Calculated properties

tetragonal CdLi2SiTe4 [I-4] (+4.5% shear strain between [100] and [001]) was studied in PW91, where its hole effective mass mh* harmonically averaged over directions equals 0.417 m_0. Within PBEsol, trigonal GeSi [P3m1] is found to have an elastic-constant Debye temperature TD of 451.9 K. Within r2SCAN, Ta2O5 [Cmmm] (remark: doubtful: it includes the strain energy of another functional's geometry) is found to have an E − E(Pmm2) of -28.31 meV/atom. orthorhombic FMnO4Se [Pnma] was studied in PBE+U, where its maximum site-projected spin moment equals 3.880 μB.